- Ba3CaTe2Se2 in Cmmm: PBEsol+D3(BJ) (remark: doubtful: it includes the strain energy of another functional's geometry) heat of formation -1.80 eV atom⁻¹
- ordered Ga<sub>0.6</sub>Al<sub>0.4</sub>P<sub>0.2</sub>As<sub>0.8</sub> in P1, #1, neutral point defect Vac<sub>Al</sub> (next to 4 As), supercell of 30 atoms: N12-SX (remark: doubtful: a hybrid seldom loses a moment, so this one has probably kept a false state from its start) computed maximum bandgap in the neighbourhood of the Fermi energy 1.620 eV, computed HOMO-LUMO energy gap ΔE<sub>HL</sub> 0.000 eV, total spin magnetic moment of the cell 0.000 μ_B, maximum local spin moment 0.000 μ_B
- PtTe2 in P-3m1, In substituting for Pt, 1 in 9: DFT (r2SCAN) substitutional energy 0.87 eV
- Al<sub>6</sub>C<sub>3</sub>N<sub>2</sub> in R-3m, #166: ωB97X computed maximum bandgap in the neighbourhood of the Fermi energy 5.375 eV, computed HOMO-LUMO energy gap ΔE<sub>HL</sub> 5.375 eV
- CuAgGaAlTe<sub>4</sub> in C2, #5: SCAN0 computed VBM–CBM gap 1.73 eV
- Hf<sub>2</sub>MoGa<sub>5</sub> in I4/mmm, #139, neutral point defect Vac<sub>Ga</sub> (next to 8 Ga and 4 Hf), 32-atom cell, chemical potentials of the pure elements: r2SCAN+SOC (remark: doubtful: it includes the strain energy of another functional's geometry) defect formation energy 0.24 eV
- ordered ZrSe<sub>1.5</sub>Te<sub>0.5</sub> in Cc, #9, 2D sheet, 2L: r2SCAN+rVV10 computed smallest direct gap 0.356 eV
- HfMnIrRh in F-43m, #216, (110) face, slab thickness = 8.9 Å: HISS computed VBM–CBM gap 0.00 eV